gas-phase dissociative electron attachment e⁻ + CuH(dmap) → CuH + dmap⁻, dmap: 1-dimethylamino-2-propoxo by B2GP-PLYP-D3(BJ)//ωB97X-D3(BJ) (remark: not checked against measurements) => thermochemical threshold Eth(0 K) 0.43 eV
CuAl2 (#140), vacancy-assisted Ge migration, on Al's site, paired with a vacancy of Al by PBEsol on r2SCAN geometries (remark: not checked against measurements) => solute–vacancy binding energy (positive = attractive) 0.11 eV
bare Cu(111) slab, surface Cu atom (bonded to 9 Cu, and to I of the adsorbate; level with the adsorbate-free surface's top heavy atom; one of 6 alike) beside intact adsorbed ZrI4, coverage 1.14 per nm² by PBEsol ΔSCF on r2SCAN+rVV10 geometries (remark: its lab check passed, but had no case like this) => EB(Cu 2p3/2) (EF = 0, calibrated to one experimental line) 932.69 eV, Cu 2p3/2 core-level shift with respect to the substrate line -0.12 eV
wurtzite AlN (P63mc), Zr on Al's site, charge +1 by r2SCAN (remark: such values missed their lab check, which had only other elements) => initial-state Al 2p core-level binding-energy shift relative to the perfect crystal, averaged over 3 atoms 3.1 Å from the defect center 0.56 eV, initial-state Al 2p core-level binding-energy shift relative to the perfect crystal, averaged over 7 atoms 3.2 Å from the defect center 0.50 eV, Al 2p initial-state CLS (binding-energy scale, perfect-crystal reference) of one atom at a distance of 4.9 Å from the defect centre 0.61 eV
a-InGaO (In:Ga = 1:5), O atom (neighbours Ga at 1.86 Å (which has 5 O), Ga at 1.91 Å (3 O), Ga at 1.95 Å (5 O); 2.29 Å from the defect) at an O vacancy holding one H (charge -1; as H on metal; the missing O was bonded to 3 Ga; nearest metals Ga at 1.9 Å, Ga at 2.0 Å, Ga at 2.6 Å, Ga at 3.2 Å and Ga at 3.4 Å) by LAK on r2SCAN geometries (remark: such values missed their lab check; a learned potential made the glass; metals trap two of the electrons, and in HSE06 such forms are almost never as stable as charge +1) => ¹⁷O C_Q 3.13 MHz, ηQ 0.36
gaseous InF3(PMe3)⁻, doublet, anion of: trifluoro(trimethylphosphine)indium by ωB97X-D3(BJ) => zero-point energy 3.224 eV
gaseous ZnCl(OSiH3), name: chloro(siloxo)zinc by ωB97M-V//ωB97X-D3(BJ) (remark: not checked against measurements) => vertical IE 10.89 eV, adiabatic ionization potential 10.34 eV, VEA 0.11 eV, adiabatic electron affinity EA_ad 1.02 eV, negative-ion vertical detachment energy 2.47 eV
gaseous CFCl3⁺, doublet, in loosely held pieces, cation of: trichlorofluoromethane by ωB97X-D3(BJ) => C–F interatomic distance 1.265 Å, distance between the closest pair of carbon and chlorine atoms 1.627 Å